1. VTe₂H (No. 160), two-dimensional crystal, 1L nanosheet: r²SCAN+D3(BJ) cleavage energy 0.45 J m-2
2. AlB2-type ThSi₂ (101̄1) surface, t_film = 10.7 Å: GAM WF 3.80 eV
3. Ni6AlTe2 (Cm), neutral Te vacancy (8-fold site), 36-atom cell: r²SCAN+rVV10 near-Fermi-level density of states (DOS, window half-width ≈ 0.4 eV) 0.861 states/eV per atom
4. Mg₂ZrIr₃ (010) surface (No. 65), t_film = 20.1 Å: HSE06 hybrid DFT (remark: doubtful: it includes the strain energy of another functional's geometry) E_surf 2.42 J m-2
5. tetragonal double perovskite Sr₂ZnWO₆ (100) surface, t_film = 5.5 Å: r2SCAN meta-GGA calculated electronic band gap 3.42 eV
6. PbBi₂Po₄ (No. 166), two-dimensional crystal, 1L nanosheet: DFT-LDA hole conductivity effective mass (directional harmonic mean) 0.202 m0
7. NbMo₂Pt₂Si₆ (No. 8): OFR2 near-Fermi-level density of states (DOS, window half-width ≈ 0.4 eV) 0.496 states/eV per atom
8. NaBa₂RuO₆ (110) surface (No. 225), t_film = 8.7 Å: HSE06 hybrid DFT IP 5.83 eV
9. Y₃Ru₂Ge₄ (010) surface (No. 12), t_film = 4.3 Å: DFT (PBEsol) calculated electronic band gap 0.00 eV
10. SrPd₄Si₂ (001) surface (No. 136), t_film = 5.6 Å: HSE06 hybrid DFT WF 3.72 eV
11. NaNiSO4F (C2/c), Ca substituting for Na, 1 in 4: DFT (PBEsol) (remark: not the ground state) calculated gap between the highest occupied and lowest unoccupied levels 0.000 eV
12. Ga7AlN5P3 (Pm), neutral N vacancy (site 2 of 5), 32-atom cell, from the pure elements: r2SCAN meta-GGA defect formation energy 1.92 eV